rhombohedral MgGeTi2O6 [R3]; WC; calculated band gap 1.7 eV
monoclinic GeSi2N4 [Pm], neutral Ge vacancy (site 1 of 2), 28-atom cell, from the pure elements; MACE-MPA-0 (machine-learned potential); defect formation energy 9.2 eV